Simulation summary

Calculations on monoclinic GeSeS (P2₁/c) with strained cells' levels (r²SCAN, without spin-orbit coupling) yield a holes' deformation potential of 1.7 eV.
With DFT-r2SCAN, we obtain for tetragonal ZrTe₄ (P4/mcc) a density of 6.13 g/cm³, an energy above competing phases of 24 meV/atom, a cohesive energy of 3.61 eV/atom and a states at Fermi level of 0.20 per eV per atom.
Calculations on hexagonal LaMg₂ZnP₃ (P6₃/mmc) with DFT-r2SCAN yield a lattice thermal conductivity in its best direction at 300 K by the Boltzmann equation in r2SCAN of 10.40 W/(m K).
Calculations on cubic Hg₃BeTe₄ (P-43m) with r²SCAN+rVV10 yield a bulk modulus of 47 GPa.
With AMSET without the carriers' screening of phonons (r²SCAN's bands fitted to HSE06's, with spin-orbit coupling), we obtain for monoclinic Sr₄Cu₂O₇ (P2₁/c) a mobility of electrons at 900 K by AMSET of 0.0 cm²/(V s), a peak power factor with electrons at 900 K by AMSET of 0.6 μW/(cm K²), a Seebeck coefficient with 10¹⁹ electrons per cm³ at 900 K by AMSET of -552 μV/K, a peak figure of merit with electrons at 900 K for an assumed lattice of 0.05, a mobility of electrons at 900 K by AMSET along the second-best axis of 0.0 cm²/(V s) and a rate at which polar phonons scatter electrons in the pure crystal at 900 K of 860.9 per ps.
With r²SCAN+rVV10, we obtain for the (0001) rhombohedral bismuth surface (R-3m) a surface energy of 0.31 J/m². In experiments on Bi (phase not stated), the mean surface energy is 0.55 J/m² (523 K).
Calculations on monoclinic Sr₂CaGe₂N₂ (P2₁/m) with DFT-r2SCAN yield a product of λ and the phonons' mean square energy in r2SCAN of 213 meV² and a logarithmic mean energy of the phonons that couple in r2SCAN of 21.7 meV.
With DFT-r2SCAN, we obtain for orthorhombic HfPtSi (Pnma) a density of 13.90 g/cm³, an energy above competing phases of -97 meV/atom, a cohesive energy of 6.73 eV/atom and a states at Fermi level of 0.07 per eV per atom.
Calculations on trigonal Na₂Sn₄O₉ (P-3c1) (element: Na) with r²SCAN+rVV10, harmonic yield a root-mean-square displacement of Na along one axis at 298 K by r2SCAN of 0.088 Å.
With derived from AMSET without the carriers' screening of phonons (r²SCAN's bands fitted to HSE06's, with spin-orbit coupling), and from the phonons' Boltzmann equation (r²SCAN), we obtain for wurtzite-stannite copper zinc silicon selenide a peak figure of merit with holes at 600 K for the lattice scaled from 300 K of 0.186.
Calculations on tetragonal LaSc₄Ag₅ (P4/mmm) with DFT-r2SCAN yield a bulk modulus of 80 GPa.
Calculations on Cd3BeS4 (I-42m) with PBEsol, with the gap widened to HSE06's yield an electronic permittivity with the gap widened to HSE06's of 5.3 and a static permittivity with the gap widened to HSE06's of 9.1.